Simulation summary

At the PET-OMat-S (machine-learned potential) level, Co$_{8}$RhPt (P4/m) shows a Voigt–Reuss–Hill shear modulus of 83.68 GPa, an E$_{Hill}$ of 210.5 GPa, a highest Gamma-point phonon wavenumber of the calculated cell of 235.7 cm⁻¹, a ΔH$_{mix}$ relative to Co$_{4}$Pt (I4/m) and Co$_{4}$Rh (I4/m) of 0.549 meV per atom, a Poisson's ratio ν$_{H}$ in the Hill approximation of 0.258 and a longitudinal sound speed in the polycrystalline material of 4.866 km/s.

At the HSEsol level, MnCo$_{2}$In (Fm-3m) (remark: doubtful) shows a Voigt–Reuss–Hill shear modulus of 64.07 GPa, an E$_{Hill}$ of 159.3 GPa, a second-order elastic constant C$_{11}$ of 151.4 GPa, a second-order elastic constant C$_{12}$ of 79.67 GPa, a second-order elastic constant C$_{44}$ of 94.45 GPa and a Poisson's ratio ν$_{H}$ in the Hill approximation of 0.244.

According to PET-OMat-S (machine-learned potential), NiSbTe (Pmn2$_{1}$) has a Voigt–Reuss–Hill shear modulus of 33.86 GPa, an E$_{Hill}$ of 88.88 GPa, a Poisson's ratio ν$_{H}$ in the Hill approximation of 0.313, a longitudinal sound speed in the polycrystalline material of 4.028 km/s, a S-wave velocity of the polycrystalline material of 2.103 km/s and an elastic Debye temperature θ$_{D}$ of 249.0 K.

At the PBEsol level, Ga5Al2As4Sb3 (R3m) shows a Voigt–Reuss–Hill shear modulus of 34.14 GPa, an E$_{Hill}$ of 86.13 GPa, a second-order elastic constant C$_{11}$ of 109.5 GPa, a second-order elastic constant C$_{12}$ of 38.35 GPa, a second-order elastic constant C$_{13}$ of 30.93 GPa and a second-order elastic constant C$_{33}$ of 122.2 GPa.

According to PBEsol, K3PS3 (R3m) has a Voigt–Reuss–Hill shear modulus of 9.50 GPa, an E$_{Hill}$ of 24.33 GPa, a second-order elastic constant C$_{11}$ of 26.71 GPa, a second-order elastic constant C$_{12}$ of 6.68 GPa and a second-order elastic constant C$_{13}$ of 14.96 GPa.

At the PBEsol level, Sc$_{2}$Hf$_{2}$O$_{7}$ (Fd-3m) shows a Voigt–Reuss–Hill shear modulus of 87.81 GPa, an E$_{Hill}$ of 226.2 GPa, a second-order elastic constant C$_{11}$ of 343.1 GPa, a second-order elastic constant C$_{12}$ of 95.48 GPa, a second-order elastic constant C$_{44}$ of 69.58 GPa and a Poisson's ratio ν$_{H}$ in the Hill approximation of 0.288.

According to HSE06, ZnYSn$_{2}$ (P4/mmm) has a Voigt–Reuss–Hill shear modulus of 23.06 GPa, an E$_{Hill}$ of 61.87 GPa, a second-order elastic constant C$_{11}$ of 87.92 GPa, a second-order elastic constant C$_{12}$ of 60.68 GPa, a second-order elastic constant C$_{13}$ of 46.87 GPa and a second-order elastic constant C$_{33}$ of 100.7 GPa.

At the SevenNet-l3i5 (machine-learned potential) level, RbAgF$_{2}$ (R-3m) shows a Voigt–Reuss–Hill shear modulus of 4.04 GPa, an E$_{Hill}$ of 11.11 GPa, a second-order elastic constant C$_{11}$ of 18.16 GPa, a second-order elastic constant C$_{12}$ of 8.29 GPa, a second-order elastic constant C$_{13}$ of 13.03 GPa and a second-order elastic constant C$_{33}$ of 43.59 GPa.

At the MACE-MPA-0 (machine-learned potential) level, ordered Sc$_{0.5}$In$_{0.5}$N (R3m) shows a Voigt–Reuss–Hill shear modulus of 40.37 GPa, an E$_{Hill}$ of 108.5 GPa, a second-order elastic constant C$_{11}$ of 193.6 GPa, a second-order elastic constant C$_{12}$ of 95.28 GPa, a second-order elastic constant C$_{13}$ of 75.32 GPa and a second-order elastic constant C$_{33}$ of 167.3 GPa.

At the PET-MAD-S 1.6 (machine-learned potential) level, ordered Ba$_{0.5}$Sr$_{0.5}$Zn (P4/mmm) shows a Voigt–Reuss–Hill shear modulus of 17.30 GPa, an E$_{Hill}$ of 42.62 GPa, a second-order elastic constant C$_{11}$ of 44.55 GPa, a second-order elastic constant C$_{12}$ of 14.54 GPa, a second-order elastic constant C$_{13}$ of 18.96 GPa and a second-order elastic constant C$_{33}$ of 44.75 GPa.

According to PET-OMAD-S (machine-learned potential), ordered Cs$_{0.6}$Li$_{0.4}$Br (Imm2) has a Voigt–Reuss–Hill shear modulus of 7.80 GPa, an E$_{Hill}$ of 20.11 GPa, a Poisson's ratio ν$_{H}$ in the Hill approximation of 0.289, a longitudinal sound speed in the polycrystalline material of 2.518 km/s, a S-wave velocity of the polycrystalline material of 1.371 km/s and an elastic Debye temperature θ$_{D}$ of 142.7 K.

At the MACE-MPA-0+D3(BJ) (machine-learned potential) level, SrAl$_{2}$Se$_{4}$ (P4/nbm) shows a Voigt–Reuss–Hill shear modulus of 23.13 GPa, an E$_{Hill}$ of 57.90 GPa, a second-order elastic constant C$_{11}$ of 54.61 GPa, a second-order elastic constant C$_{12}$ of 27.38 GPa, a second-order elastic constant C$_{13}$ of 22.76 GPa and a second-order elastic constant C$_{33}$ of 104.9 GPa.

At the PET-OMAD-S (machine-learned potential) level, In$_{6}$GaAlP$_{8}$ (R3m) shows a Voigt–Reuss–Hill shear modulus of 32.62 GPa, an E$_{Hill}$ of 84.47 GPa, a second-order elastic constant C$_{11}$ of 118.0 GPa, a second-order elastic constant C$_{12}$ of 46.66 GPa, a second-order elastic constant C$_{13}$ of 39.82 GPa and a second-order elastic constant C$_{33}$ of 129.2 GPa.

At the MACE-MPA-0 (machine-learned potential) level, Nb$_{5}$Mn (Cmmm) shows a Voigt–Reuss–Hill shear modulus of 49.87 GPa, an E$_{Hill}$ of 136.4 GPa, a Poisson's ratio ν$_{H}$ in the Hill approximation of 0.367, a longitudinal sound speed in the polycrystalline material of 5.317 km/s, a S-wave velocity of the polycrystalline material of 2.434 km/s and an elastic Debye temperature θ$_{D}$ of 317.1 K.

According to PET-OMAD-S (machine-learned potential), MoRuAg (I4mm) has a Voigt–Reuss–Hill shear modulus of 54.67 GPa, an E$_{Hill}$ of 147.0 GPa, a second-order elastic constant C$_{11}$ of 220.7 GPa, a second-order elastic constant C$_{12}$ of 84.54 GPa, a second-order elastic constant C$_{13}$ of 157.8 GPa and a second-order elastic constant C$_{33}$ of 226.6 GPa.

At the PET-OMAD-S (machine-learned potential) level, Y3InC (Pm-3m) shows a Voigt–Reuss–Hill shear modulus of 61.95 GPa, an E$_{Hill}$ of 147.2 GPa, a second-order elastic constant C$_{11}$ of 166.5 GPa, a second-order elastic constant C$_{12}$ of 34.87 GPa, a second-order elastic constant C$_{44}$ of 59.51 GPa and a Poisson's ratio ν$_{H}$ in the Hill approximation of 0.188.

According to PBEsol, CsBiSeTe (R3m) has a Voigt–Reuss–Hill shear modulus of 16.43 GPa, an E$_{Hill}$ of 41.78 GPa, a second-order elastic constant C$_{11}$ of 52.41 GPa, a second-order elastic constant C$_{12}$ of 14.92 GPa and a second-order elastic constant C$_{13}$ of 21.61 GPa.

According to MACE-MPA-0 (machine-learned potential), Ti$_{6}$In$_{2}$C (P4/mmm) has a Voigt–Reuss–Hill shear modulus of 55.85 GPa, an E$_{Hill}$ of 142.8 GPa, a second-order elastic constant C$_{11}$ of 161.9 GPa, a second-order elastic constant C$_{12}$ of 82.27 GPa, a second-order elastic constant C$_{13}$ of 87.39 GPa and a second-order elastic constant C$_{33}$ of 132.6 GPa.

At the HSE06 level, NiSn$_{2}$ (Fm-3m) shows a Voigt–Reuss–Hill shear modulus of 36.49 GPa, an E$_{Hill}$ of 97.01 GPa, a second-order elastic constant C$_{11}$ of 158.6 GPa, a second-order elastic constant C$_{12}$ of 62.66 GPa, a second-order elastic constant C$_{44}$ of 30.37 GPa and a Poisson's ratio ν$_{H}$ in the Hill approximation of 0.329.

At the Stillinger-Weber (force field) level, CdSSe₂TeZn₃ (Amm2) shows a Voigt–Reuss–Hill shear modulus of 31.47 GPa, an E$_{Hill}$ of 82.55 GPa, a highest Gamma-point phonon wavenumber of the calculated cell of 403.8 cm⁻¹, a ΔH$_{mix}$ relative to CdZn$_{3}$S$_{2}$Se$_{2}$ (Amm2) and CdZn$_{3}$Te$_{2}$Se$_{2}$ (Amm2) of 48.61 meV per atom, a Poisson's ratio ν$_{H}$ in the Hill approximation of 0.311 and a longitudinal sound speed in the polycrystalline material of 4.657 km/s.

According to PET-MAD-S 1.6 (machine-learned potential), Mg$_{4}$CdZnSe$_{6}$ (P2/m) has a Voigt–Reuss–Hill shear modulus of 35.40 GPa, an E$_{Hill}$ of 90.34 GPa, a Poisson's ratio ν$_{H}$ in the Hill approximation of 0.276, a longitudinal sound speed in the polycrystalline material of 4.779 km/s, a S-wave velocity of the polycrystalline material of 2.659 km/s and an elastic Debye temperature θ$_{D}$ of 321.1 K.

According to PET-MAD-S 1.6 (machine-learned potential), Zr$_{3}$AgZn$_{2}$ (P4/mmm) has a Voigt–Reuss–Hill shear modulus of 23.73 GPa, an E$_{Hill}$ of 66.26 GPa, a second-order elastic constant C$_{11}$ of 121.2 GPa, a second-order elastic constant C$_{12}$ of 99.86 GPa, a second-order elastic constant C$_{13}$ of 101.9 GPa and a second-order elastic constant C$_{33}$ of 109.7 GPa.

At the SevenNet-0 (machine-learned potential) level, TiNb$_{2}$RuN$_{2}$ (Imm2) shows a Voigt–Reuss–Hill shear modulus of 73.48 GPa, an E$_{Hill}$ of 198.5 GPa, a Poisson's ratio ν$_{H}$ in the Hill approximation of 0.350, a longitudinal sound speed in the polycrystalline material of 6.411 km/s, a S-wave velocity of the polycrystalline material of 3.076 km/s and an elastic Debye temperature θ$_{D}$ of 438.7 K.

At the PET-OMAD-S (machine-learned potential) level, bismuth oxytelluride (I4/mmm) shows a Voigt–Reuss–Hill shear modulus of 35.79 GPa, an E$_{Hill}$ of 93.18 GPa, a second-order elastic constant C$_{11}$ of 151.4 GPa, a second-order elastic constant C$_{12}$ of 73.00 GPa, a second-order elastic constant C$_{13}$ of 44.06 GPa and a second-order elastic constant C$_{33}$ of 103.2 GPa.

According to PET-OMat-S (machine-learned potential), Pd$_{3}$Ga$_{2}$ (I4/mmm) has a Voigt–Reuss–Hill shear modulus of 21.71 GPa, an E$_{Hill}$ of 61.83 GPa, a second-order elastic constant C$_{11}$ of 142.6 GPa, a second-order elastic constant C$_{12}$ of 140.0 GPa, a second-order elastic constant C$_{13}$ of 116.2 GPa and a second-order elastic constant C$_{33}$ of 189.2 GPa.

According to PBEsol, Sn6SiO8 (F-43m) has a Voigt–Reuss–Hill shear modulus of 21.35 GPa, an E$_{Hill}$ of 54.92 GPa, a second-order elastic constant C$_{11}$ of 61.70 GPa, a second-order elastic constant C$_{12}$ of 33.39 GPa and a second-order elastic constant C$_{44}$ of 28.12 GPa.

At the SevenNet-l3i5 (machine-learned potential) level, Be$_{3}$Zn$_{3}$S$_{2}$Se$_{4}$ (Cm) shows a Voigt–Reuss–Hill shear modulus of 32.36 GPa, an E$_{Hill}$ of 84.22 GPa, a Poisson's ratio ν$_{H}$ in the Hill approximation of 0.301, a longitudinal sound speed in the polycrystalline material of 5.136 km/s, a S-wave velocity of the polycrystalline material of 2.740 km/s and an elastic Debye temperature θ$_{D}$ of 339.4 K.

At the rVV10 level, As$_{3}$PTe$_{6}$ (Cm) shows a Voigt–Reuss–Hill shear modulus of 17.85 GPa, an E$_{Hill}$ of 44.36 GPa, a highest Gamma-point phonon wavenumber of the calculated cell of 257.5 cm⁻¹, a ΔH$_{mix}$ relative to As$_{2}$Te$_{3}$ (C2/m) and P$_{2}$Te$_{3}$ (C2/m) of 2.172 meV per atom and a Poisson's ratio ν$_{H}$ in the Hill approximation of 0.242.

At the MACE-MPA-0+D3(BJ) (machine-learned potential) level, K$_{3}$Al$_{2}$GaSb$_{3}$H$_{3}$ (Cm) shows a Voigt–Reuss–Hill shear modulus of 14.34 GPa, an E$_{Hill}$ of 36.51 GPa, a highest Gamma-point phonon wavenumber of the calculated cell of 1531 cm⁻¹, a ΔH$_{mix}$ relative to KAlSbH (R3m) and KGaSbH (R3m) of 2.350 meV per atom, a Poisson's ratio ν$_{H}$ in the Hill approximation of 0.273 and a longitudinal sound speed in the polycrystalline material of 3.684 km/s.

At the MACE-MPA-0 (machine-learned potential) level, La$_{2}$Y$_{3}$LiS$_{8}$ (P1) shows a Voigt–Reuss–Hill shear modulus of 27.18 GPa, an E$_{Hill}$ of 71.35 GPa, a highest Gamma-point phonon wavenumber of the calculated cell of 296.9 cm⁻¹, a Poisson's ratio ν$_{H}$ in the Hill approximation of 0.313, a longitudinal sound speed in the polycrystalline material of 4.766 km/s and a S-wave velocity of the polycrystalline material of 2.489 km/s.

At the PET-OMat-S (machine-learned potential) level, HfMoO₆W (P312) shows a Voigt–Reuss–Hill shear modulus of 87.16 GPa, an E$_{Hill}$ of 229.3 GPa, a second-order elastic constant C$_{11}$ of 325.4 GPa, a second-order elastic constant C$_{12}$ of 167.5 GPa, a second-order elastic constant C$_{13}$ of 162.5 GPa and a second-order elastic constant C$_{33}$ of 247.3 GPa.

At the MACE-MPA-0 (machine-learned potential) level, ZrCu$_{4}$ZnAl$_{2}$ (P4/mmm) shows a Voigt–Reuss–Hill shear modulus of 51.08 GPa, an E$_{Hill}$ of 135.0 GPa, a second-order elastic constant C$_{11}$ of 213.9 GPa, a second-order elastic constant C$_{12}$ of 54.80 GPa, a second-order elastic constant C$_{13}$ of 111.5 GPa and a second-order elastic constant C$_{33}$ of 149.3 GPa.